Simulation summary

## otherwise H-passivated (110) surface of Si, band of the umbrella of SiH3 bonded to Si (one mode per cell) at the reacting site before the step Si2H5* → SiH* + SiH4(g) (at two bonded surface atoms (Si-Si2H5 and Si-H)), 1.3 nm² per periodic cell
rev-vdW-DF2 results
harmonic wavenumber: 841 cm-1

## W(110) (clean surface), surface W atom (bonded to 10 W, and to 2 C of the adsorbate; 0.1 Å above the adsorbate-free surface's top heavy atom; one of 2 alike) beside intact adsorbed aniline, coverage 0.88 × 10¹⁴ cm⁻²
r2SCAN+rVV10 results
shortest bond length W-W: 2.72 Å
longest bond length W-W: 3.22 Å
shortest bond length W-C (to the adsorbate): 2.19 Å
longest bond length W-C (to the adsorbate): 2.57 Å

## CHOH(ads) → HCO(ads) + H(ads) on CoSi2(110) with mixed Co/Si termination
optB88-vdW//rev-vdW-DF2 results
remark: not checked against measurements
reaction energy (each species adsorbed separately): -0.40 eV

## monoclinic ZrO2 (P21/c), interstitial C, charge +1, spin 1/2, about C1 symmetry, nucleus: Zr with 7 O at 2.07 to 2.37 Å and 1 C at 2.34 Å, 2.34 Å from the atom with the most spin
r2SCAN on HSE06 geometries results
remark: this charge is never the stable one; the isotropic part lacks core polarization; in a test radical the isotropic part was over 25% off the all-electron value
axial ⁹¹Zr hyperfine coupling b (A∥ = a + 2b): -0.66 MHz

## boron nitride (F-43m, no. 216), Ga substituting for B at the (111) coherent twin boundary, rotation-type twin, total supercell charge 0
r²SCAN results
Bader charge of Ga (on the site nearest the fault plane): 1.72 e
distance from Ga to its nearest atom (on the site nearest the fault plane): 1.79 Å
Bader charge of Ga (far from the fault): 1.72 e
distance from Ga to its nearest atom (far from the fault): 1.787 Å
relaxation volume (far from the fault): 9.7 Å³

## one Ir atom on defect-free freestanding single-layer 1T-SnS2, at its adsorption site
r2SCAN+rVV10 results
net spin moment: 1 μB

## gaseous VI3, name: vanadium triiodide
ωB97M-V//ωB97X-D3(BJ) results
ground-state spin multiplicity: 3

## amorphous SiN:H containing 20 at.% hydrogen (modeled as Si44N62H26), reaction Si-N + H2O → Si-OH + H-N of one molecule with one Si-N bond, 3-bond average, typical sites
rev-vdW-DF2 on r2SCAN+rVV10 geometries results
remark: barely checked against measurements; the glass is a bond-switching model; probably about 0.2 eV too low, to judge by coupled cluster on molecules; many such bonds gave no path; at some sites the attacked bond doesn't fully break; at some sites it includes a lasting rearrangement of the glass
transition-state energy (relative to the free gas and the empty glass): 1.94 eV

## zircon (ZrSiO4), substitutional Al on the Zr site
DD-RSH-CAM results
distance from the Al atom to its nearest neighbour, O (charge +1): 1.84 Å
displacement of the Al atom from the lattice site (charge +1): 0.49 Å
distance from the Al atom to its nearest neighbour, O (charge -1): 1.97 Å
displacement of the Al atom from the lattice site (charge -1): 0.35 Å

## amorphous phase of In-Ga-Zn-O with 5:1:3 cation stoichiometry, O atom (bonded to 1 Ga and 2 Zn; 3.34 Å from the defect) at an O vacancy (charge +2; the missing O was bonded to 1 In, 1 Ga and 2 Zn; nearest metals Zn at 2.0 Å, Zn at 2.3 Å, In at 2.6 Å, Ga at 2.9 Å and Ga at 3.2 Å)
r²SCAN results
remark: such values missed their lab check; a learned potential made the glass; includes a lasting rearrangement of the glass
quadrupole coupling C_Q of ¹⁷O: 3.59 MHz
field-gradient asymmetry η: 0.61

## Si(001)-2×1 with H background coverage around the reaction site and one P surface atom at the nearest like site not bonded to that site, reaction SiH2Cl2(g) → SiH2Cl* + Cl* (dissociative adsorption) at the two atoms of one dimer (bare Si and bare Si), bare P (no H), cell area 2.36 nm²
rev-vdW-DF2//r2SCAN+rVV10 results
remark: not checked against measurements
adsorption energy before reaction (negative if bound): -0.41 eV
reaction energy (from the separated reactants to the product): -2.25 eV

## gaseous ZrF4(C2H4)⁻, doublet, anion of: (ethylene)tetrafluorozirconium
ωB97X-D3(BJ) results
zero-point energy: 1.597 eV